Relaxed structures from a DFT study of Ru(acac)3 adsorbed on Ru(0001) precovered with 13.2 Al per nm²

They can include metastable forms and reference structures, such as a clean host or a free molecule. Learned potentials proposed many of the starting structures, and made any amorphous part.

A slab (Al21C15H21O6Ru101), relaxed in rev-vdW-DF2 with the first 50 atoms held:
164
Lattice="13.5531 0 0 -6.7765 11.7373 0 0 0 32.5" pbc="T T F"
Ru 0 1.565 6
Ru 2.711 1.565 6
Ru 5.421 1.565 6
Ru 8.132 1.565 6
Ru 10.842 1.565 6
Ru -1.355 3.912 6
Ru 1.355 3.912 6
Ru 4.066 3.912 6
Ru 6.777 3.912 6
Ru 9.487 3.912 6
Ru -2.711 6.26 6
Ru 0 6.26 6
Ru 2.711 6.26 6
Ru 5.421 6.26 6
Ru 8.132 6.26 6
Ru -4.066 8.607 6
Ru -1.355 8.607 6
Ru 1.355 8.607 6
Ru 4.066 8.607 6
Ru 6.776 8.607 6
Ru -5.421 10.955 6
Ru -2.711 10.955 6
Ru 0 10.955 6
Ru 2.711 10.955 6
Ru 5.421 10.955 6
Ru 1.355 0.782 8.138
Ru 4.066 0.782 8.138
Ru 6.777 0.782 8.138
Ru 9.487 0.782 8.138
Ru 12.198 0.782 8.138
Ru 0 3.13 8.138
Ru 2.711 3.13 8.138
Ru 5.421 3.13 8.138
Ru 8.132 3.13 8.138
Ru 10.843 3.13 8.138
Ru -1.355 5.477 8.138
Ru 1.355 5.477 8.138
Ru 4.066 5.477 8.138
Ru 6.777 5.477 8.138
Ru 9.487 5.477 8.138
Ru -2.711 7.825 8.138
Ru 0 7.825 8.138
Ru 2.711 7.825 8.138
Ru 5.421 7.825 8.138
Ru 8.132 7.825 8.138
Ru -4.066 10.172 8.138
Ru -1.355 10.172 8.138
Ru 1.355 10.172 8.138
Ru 4.066 10.172 8.138
Ru 6.777 10.172 8.138
Ru 0.005 1.573 10.246
Ru 2.711 1.556 10.239
Ru 5.423 1.559 10.246
Ru 8.124 1.558 10.227
Ru 10.844 1.562 10.222
Ru -1.351 3.923 10.23
Ru 4.073 3.913 10.24
Ru 6.776 3.913 10.228
Ru 9.484 3.914 10.22
Ru -2.712 6.264 10.248
Ru 5.419 6.264 10.244
Ru 8.13 6.265 10.239
Ru 6.771 8.602 10.231
Ru -2.698 10.944 10.245
Ru -5.427 10.957 10.238
Ru 5.415 10.959 10.243
Ru 1.355 3.927 10.257
Ru 0.005 6.269 10.27
Ru 2.712 6.26 10.285
Ru -4.066 8.592 10.26
Ru -1.35 8.61 10.282
Ru 1.351 8.603 10.304
Ru 4.068 8.607 10.268
Ru -0.005 10.943 10.279
Ru 2.712 10.954 10.257
Ru 2.722 3.102 12.332
Ru 5.454 3.108 12.339
Ru 8.134 3.144 12.324
Ru 10.839 3.141 12.296
Ru 6.804 5.454 12.345
Ru -4.107 10.161 12.314
Ru 6.798 10.155 12.337
Ru 1.349 0.774 12.359
Ru 4.057 0.783 12.359
Ru 6.785 0.801 12.392
Ru 9.498 0.836 12.354
Ru 12.207 0.814 12.376
Ru -0.01 3.13 12.353
Ru -1.379 5.449 12.371
Ru 4.115 5.447 12.43
Ru 1.342 5.456 12.432
Ru 9.465 5.468 12.365
Ru -2.748 7.806 12.367
Ru 5.464 7.81 12.398
Ru 8.124 7.833 12.39
Ru 1.368 10.216 12.445
Ru 4.102 10.205 12.392
Ru -0.061 7.791 12.536
Ru 2.767 7.826 12.468
Ru -1.378 10.161 12.501
Al 10.847 4.597 14.344
Al 1.394 8.575 14.347
Al 10.885 1.822 14.449
Al 1.394 3.821 14.413
Al 4.17 3.836 14.405
Al 7.978 4.584 14.449
Al 2.763 6.198 14.42
Al 4.304 8.706 14.428
Al -5.428 9.518 14.446
Al -2.963 10.904 14.402
Al 5.699 11.031 14.432
Al 2.824 11.143 14.41
Al 2.663 1.506 14.467
Al 0.018 1.649 14.482
Al 5.409 1.584 14.477
Al 8.139 1.811 14.476
Al -0.189 6.055 14.51
Al 5.749 6.282 14.461
Al 9.442 7.085 14.467
Al -0.017 11.002 14.532
Al -1.626 8.472 14.566
O 1.309 9.038 16.049
O 3.358 6.359 16.101
C 4.76 6.745 16.29
C 0.196 9.961 16.338
O 0.073 5.952 16.431
C 4.811 8.268 16.412
H 5.856 8.626 16.402
H -2.058 3.912 16.616
C -1.062 9.134 16.584
H -1.949 9.787 16.676
H -2.43 5.598 17.059
Ru 1.691 7.245 17.129
C -1.821 4.726 17.335
C -0.365 5.047 17.324
H 1.491 11.416 17.302
H 5.255 4.932 17.382
H 5.032 10.829 17.39
C 5.325 6.025 17.508
C 4.099 8.902 17.509
C 0.588 10.827 17.53
H 6.391 6.281 17.624
C -1.011 8.295 17.768
H -0.224 11.537 17.754
H -3.134 7.95 17.878
O 2.987 8.524 17.985
C 0.45 4.383 18.213
O 0.046 7.775 18.245
C 4.716 10.106 18.162
H -2.131 4.367 18.326
O 2.307 5.838 18.429
H 4.785 6.302 18.429
H 0.794 10.22 18.427
C 1.767 4.708 18.628
C -2.277 8.092 18.557
H 3.187 3.128 18.714
H -0.021 3.555 18.745
H 5.626 9.81 18.71
H 4.007 10.581 18.85
H -2.182 7.239 19.24
H -2.485 8.998 19.151
C 2.569 3.714 19.417
H 1.929 3.01 19.965
H 3.245 4.233 20.108

A slab (Al21Ru100), relaxed in rev-vdW-DF2 with the first 50 atoms held:
121
Lattice="13.5531 0 0 -6.7765 11.7373 0 0 0 32.5" pbc="T T F"
Ru 0 1.565 6
Ru 2.711 1.565 6
Ru 5.421 1.565 6
Ru 8.132 1.565 6
Ru 10.842 1.565 6
Ru -1.355 3.912 6
Ru 1.355 3.912 6
Ru 4.066 3.912 6
Ru 6.777 3.912 6
Ru 9.487 3.912 6
Ru -2.711 6.26 6
Ru 0 6.26 6
Ru 2.711 6.26 6
Ru 5.421 6.26 6
Ru 8.132 6.26 6
Ru -4.066 8.607 6
Ru -1.355 8.607 6
Ru 1.355 8.607 6
Ru 4.066 8.607 6
Ru 6.776 8.607 6
Ru -5.421 10.955 6
Ru -2.711 10.955 6
Ru 0 10.955 6
Ru 2.711 10.955 6
Ru 5.421 10.955 6
Ru 1.355 0.782 8.138
Ru 4.066 0.782 8.138
Ru 6.777 0.782 8.138
Ru 9.487 0.782 8.138
Ru 12.198 0.782 8.138
Ru 0 3.13 8.138
Ru 2.711 3.13 8.138
Ru 5.421 3.13 8.138
Ru 8.132 3.13 8.138
Ru 10.843 3.13 8.138
Ru -1.355 5.477 8.138
Ru 1.355 5.477 8.138
Ru 4.066 5.477 8.138
Ru 6.777 5.477 8.138
Ru 9.487 5.477 8.138
Ru -2.711 7.825 8.138
Ru 0 7.825 8.138
Ru 2.711 7.825 8.138
Ru 5.421 7.825 8.138
Ru 8.132 7.825 8.138
Ru -4.066 10.172 8.138
Ru -1.355 10.172 8.138
Ru 1.355 10.172 8.138
Ru 4.066 10.172 8.138
Ru 6.777 10.172 8.138
Ru 8.134 1.558 10.247
Ru 10.844 1.558 10.247
Ru -1.353 3.91 10.232
Ru 4.072 3.915 10.246
Ru 6.776 3.911 10.234
Ru 9.488 3.914 10.242
Ru -2.715 6.258 10.24
Ru 0.004 6.264 10.24
Ru 5.422 6.264 10.24
Ru 8.136 6.263 10.248
Ru -4.069 8.6 10.249
Ru -1.352 8.61 10.247
Ru 6.777 8.603 10.239
Ru -5.426 10.959 10.232
Ru -2.705 10.952 10.238
Ru 5.418 10.96 10.245
Ru 0 1.564 10.259
Ru 2.711 1.562 10.255
Ru 5.421 1.56 10.252
Ru 1.356 3.917 10.253
Ru 2.712 6.259 10.256
Ru 1.356 8.607 10.253
Ru 4.064 8.609 10.256
Ru -0.001 10.955 10.252
Ru 2.714 10.957 10.253
Ru 8.132 3.148 12.347
Ru 10.849 3.147 12.341
Ru -1.365 5.465 12.34
Ru 6.792 5.465 12.348
Ru -2.723 7.81 12.345
Ru -4.089 10.164 12.337
Ru 6.8 10.155 12.342
Ru 1.358 0.773 12.37
Ru 4.064 0.77 12.391
Ru 6.785 0.793 12.406
Ru 9.492 0.799 12.414
Ru 12.205 0.785 12.415
Ru -0.004 3.136 12.37
Ru 2.72 3.13 12.376
Ru 5.44 3.13 12.363
Ru 1.349 5.479 12.394
Ru 4.098 5.481 12.392
Ru 9.494 5.469 12.418
Ru -0.013 7.815 12.407
Ru 2.725 7.825 12.402
Ru 5.441 7.824 12.369
Ru 8.132 7.832 12.399
Ru -1.366 10.16 12.401
Ru 1.359 10.172 12.399
Ru 4.087 10.168 12.411
Al 2.669 1.533 14.476
Al 0.035 1.599 14.476
Al 5.407 1.614 14.49
Al 8.136 1.788 14.489
Al 10.886 1.785 14.481
Al 1.326 3.901 14.475
Al 4.191 3.949 14.47
Al -2.548 4.594 14.456
Al 7.98 4.618 14.466
Al -0.189 6.137 14.477
Al 2.758 6.234 14.489
Al 5.796 6.373 14.471
Al -4.037 7.118 14.472
Al -1.548 8.507 14.482
Al 1.325 8.582 14.49
Al 4.204 8.574 14.5
Al -5.457 9.494 14.452
Al -2.924 10.847 14.469
Al 5.656 10.889 14.48
Al -0.053 10.952 14.486
Al 2.763 11.004 14.484
